Compound	Space group	System	Method	Result
monoclinic NiRuGeSi	P2_1, No. 4	+1% uniaxial strain along [010]	PW91	V/N 13.2 Å^3/atom
trigonal PtOSe	P3m1, No. 156	-	LDA (VWN)	theoretical Eg 0.00 eV